Calculated properties

| crystal | space group | case | functional | remark | result |
|---|---|---|---|---|---|
| V2MoFe | Pmma | - | r²SCAN | doubtful | net magnetization 0.16 μ_B/atom |
| tetragonal manganese gallium selenide | I-4 | Ag incorporated on the Mn sublattice (Ag_Mn), 1 in 5 | PET-OMat-S (machine-learned potential) | - | energy of substitution 0.75 eV |